DFT results

When the activated complex through which GaF3 and SiH2Cl2 exchange ligands in the gas phase to form GaHF2 and SiHCl2F (on the singlet potential energy surface) is calculated with ωB97X-D3(BJ), the Ga-F distance (breaking bond) is 1.90 Å, the Ga–F Mayer BO (bond being broken) is 0.53, the Si-H distance (breaking bond) is 1.69 Å, the Si–H Mayer BO (bond being broken) is 0.50, the Ga-H distance (forming bond) is 1.68 Å and the Mayer bond order of the forming Ga-H bond is 0.45.

We ran ωB97X-D3(BJ) on the TS of the protolysis GaF3(g) + HCOOH(g) → Ga(HCOO)F2(g) + HF(g) (on the singlet potential energy surface) and found that its Ga-F distance (breaking bond) is 2.15 Å, its Ga–F Mayer BO (bond being broken) is 0.31, its H-O distance (breaking bond) is 1.74 Å, its H–O Mayer BO (bond being broken) is 0.05, its Ga-O distance (forming bond) is 1.92 Å and its Mayer bond order of the forming Ga-O bond is 0.94.

When the product complex (PC) for the ligand exchange GaF3(g) + Al(C2H5)3(g) → Ga(C2H5)F2(g) + Al(C2H5)2F(g) (total electron spin 0) is calculated with ωB97X-D3(BJ), the d(Ga–F) for the bond broken by the reaction is 1.94 Å, the gallium-fluorine bond order from Mayer analysis for the bond that the reaction breaks is 0.48, the d(Al–C) for the bond broken by the reaction is 4.23 Å, the aluminum-carbon bond order from Mayer analysis for the bond that the reaction breaks is 0.00, the Ga-C bond distance (bond that forms during the reaction) is 1.94 Å and the Mayer bond order (MBO) of the Ga–C bond created during the reaction is 1.07.

We ran ωB97X-D3(BJ) on gaseous GaFBr⁺ (singlet, cation of: bromofluorogallium) and found that its distance between the gallium and fluorine atoms is 1.675 Å, its distance between the gallium and bromine atoms is 2.146 Å and its θ_Br-Ga-F is 180 °.

When gaseous GaF2I⁺ (doublet, cation of: difluoroiodogallium) is calculated with ωB97X-D3(BJ), the centre-to-ligand Ga–F distance is 1.702 Å, the distance between the gallium and iodine atoms is 2.589 Å, the F-Ga-F bond angle is 143 ° and the θ_F-Ga-I is 109 °.

When gaseous GaF(OH)2⁺ (doublet, cation of: fluorodihydroxogallium) is calculated with ωB97X-D3(BJ), the distance between the gallium and fluorine atoms is 1.694 Å, the shortest distance from the central gallium atom to a ligand oxygen atom is 1.714 Å, the largest Ga–O separation between centre and ligand is 2.039 Å, the smallest F–Ga–O bond angle is 99 °, the maximum F-Ga-O angle is 161 ° and the O-Ga-O bond angle is 100 °.

When gaseous GaFI2⁻ (doublet, anion of: fluorodiiodogallium) is calculated with ωB97X-D3(BJ), the distance between the gallium and fluorine atoms is 1.813 Å, the centre-to-ligand Ga–I distance is 2.611 Å, the θ_F-Ga-I is 106 ° and the I-Ga-I bond angle is 110 °.

When the gas-phase adduct of GaF3 with HCl preceding protonolysis to GaClF2 and HF (total electron spin 0) is calculated with ωB97X-D3(BJ), the d(Ga–F) for the bond broken by the reaction is 1.76 Å, the gallium-fluorine bond order from Mayer analysis for the bond that the reaction breaks is 0.97, the d(H–Cl) for the bond broken by the reaction is 1.29 Å, the hydrogen-chlorine bond order from Mayer analysis for the bond that the reaction breaks is 0.94, the Ga-Cl bond distance (bond that forms during the reaction) is 2.52 Å and the Mayer bond order (MBO) of the Ga–Cl bond created during the reaction is 0.35.

When the product complex of the gas-phase ligand exchange GaF3 + TiCl4 → GaClF2 + TiCl3F (singlet) is calculated with ωB97X-D3(BJ), the d(Ga–F) for the bond broken by the reaction is 4.44 Å, the gallium-fluorine bond order from Mayer analysis for the bond that the reaction breaks is 0.00, the d(Ti–Cl) for the bond broken by the reaction is 4.66 Å, the titanium-chlorine bond order from Mayer analysis for the bond that the reaction breaks is 0.00, the Ga-Cl bond distance (bond that forms during the reaction) is 2.11 Å and the Mayer bond order (MBO) of the Ga–Cl bond created during the reaction is 1.19.

We ran ωB97X-D3(BJ) on gaseous GaF(OH)2⁻ (doublet, anion of: fluorodihydroxogallium) and found that its distance between the gallium and fluorine atoms is 1.850 Å, its centre-to-ligand Ga–O distance is 1.878 Å, its smallest F–Ga–O bond angle is 104 °, its maximum F-Ga-O angle is 111 ° and its O-Ga-O bond angle is 105 °.

When the product complex (PC) for the ligand exchange GaF3(g) + SiH2Cl2(g) → GaClF2(g) + SiH2ClF(g) (total electron spin 0) is calculated with ωB97X-D3(BJ), the d(Ga–F) for the bond broken by the reaction is 2.09 Å, the gallium-fluorine bond order from Mayer analysis for the bond that the reaction breaks is 0.28, the d(Si–Cl) for the bond broken by the reaction is 4.59 Å, the silicon-chlorine bond order from Mayer analysis for the bond that the reaction breaks is 0.00, the Ga-Cl bond distance (bond that forms during the reaction) is 2.10 Å and the Mayer bond order (MBO) of the Ga–Cl bond created during the reaction is 1.18.

When gaseous GaF(OH)⁻ (singlet, anion of: fluoro(hydroxo)gallium) is calculated with ωB97X-D3(BJ), the distance between the gallium and fluorine atoms is 1.903 Å, the distance between the gallium and oxygen atoms is 1.898 Å and the θ_F-Ga-O is 94 °.

We ran ωB97X-D3(BJ) on the gas-phase silylation reaction GaF3 + Si2H6 → Ga(SiH3)F2 + SiH3F and found that its distance between the Ga and F atoms of the reacting bond in the first reactant is 1.73 Å, its Mayer bond order (MBO) of the reactive Ga–F bond in the first reactant is 1.06, its Hirshfeld charge q_Ga in reactant 1 is 0.83 e, its Si–Si distance of the second reactant's reacting bond is 2.33 Å, its MBO(Si–Si) for the reacting bond in the second reactant is 0.95 and its Hirshfeld atomic charge of Si at the reaction center in reactant 2 is 0.2 e.

We ran ωB97X-D3(BJ) on the GaF3···SiH2Cl2 precursor complex on the gas-phase silylation pathway to Ga(SiHCl2)F2 + HF (total electron spin 0) and found that its d(Ga–F) for the bond broken by the reaction is 1.77 Å, its gallium-fluorine bond order from Mayer analysis for the bond that the reaction breaks is 0.87, its d(H–Si) for the bond broken by the reaction is 1.46 Å, its hydrogen-silicon bond order from Mayer analysis for the bond that the reaction breaks is 0.95, its Ga-Si bond distance (bond that forms during the reaction) is 3.38 Å and its Mayer bond order (MBO) of the Ga–Si bond created during the reaction is 0.00.

We ran ωB97X-D3(BJ) on gaseous GaF(OH)2 (name: fluorodihydroxogallium) and found that its distance between the gallium and fluorine atoms is 1.757 Å, its centre-to-ligand Ga–O distance is 1.764 Å, its θ_F-Ga-O is 119 ° and its O-Ga-O bond angle is 123 °.

When the reactant complex of the gas-phase ligand exchange GaF3 + Zn(C2H5)2 → Ga(C2H5)F2 + Zn(C2H5)F (singlet) is calculated with ωB97X-D3(BJ), the d(Ga–F) for the bond broken by the reaction is 1.76 Å, the gallium-fluorine bond order from Mayer analysis for the bond that the reaction breaks is 0.94, the d(Zn–C) for the bond broken by the reaction is 1.99 Å, the zinc-carbon bond order from Mayer analysis for the bond that the reaction breaks is 0.90, the Ga-C bond distance (bond that forms during the reaction) is 3.04 Å and the Mayer bond order (MBO) of the Ga–C bond created during the reaction is 0.02.